Computed values

Q: What does rev-vdW-DF2 give for the band of the antisymmetric deformation of CH3 bonded to N (the lower in wavenumber of 2 such; one mode per cell) at the reacting site after the step NMe2* → MeN=CH2* + H* (earlier: NMe2 is adsorbed alone) on clean Ru(0001) (in-plane cell area of 1.0 nm²) (remark: such values missed their lab check in r2SCAN+rVV10; the product may have lower forms)?
A: The ω_harm is 1382 cm^-1.

Q: What does DFT-PBEsol give for the band of the antisymmetric N-H stretch of hydrogen-bonded NH2 bonded to Si (one mode per cell) at the reacting site after the step N-H* + Ru(EtCp)(dmpd) → N-Ru(EtCp)* + Hdmpd (dmpd = 2,4-dimethylpentadienyl) on β-Si3N4(0001) with 6.0 NH2 and 6.0 NH per nm² (1.5 nm² cell) (remark: such values missed their lab check in r2SCAN+rVV10; the product may have lower forms)?
A: The ω_harm is 3415 cm^-1.

Task: estimate the DFT-PBEsol result for the band of the symmetric Mo-F stretch of F bonded to Mo (one mode per cell) at the reacting site after the step MoF6 → MoF5* + F* on clean Ir(111) (in-plane cell area of 1.0 nm²) (remark: such values missed their lab check in r2SCAN+rVV10; the product may have lower forms).
Answer: ω_harm 659 cm^-1

Q: What does rev-vdW-DF2 give for the band of the bend of CH bonded to two C and Hf (mixed with the C-C stretch of CH bonded to two C and Hf; the highest in wavenumber of 6 such; 4 modes per cell) at the reacting site before the step O-Hf(C5H5)2Cl* + H2O → O-Hf(C5H5)2(OH)* + HCl (earlier: HfCp2Cl2 binds at O-H and loses Cl as HCl) on α-cristobalite SiO2(101) with 4.9 single silanols per nm² (1.6 nm² cell) (remark: such values missed their lab check in r2SCAN+rVV10)?
A: The intensity-weighted ⟨ν̃_harm⟩ is 1430 cm^-1.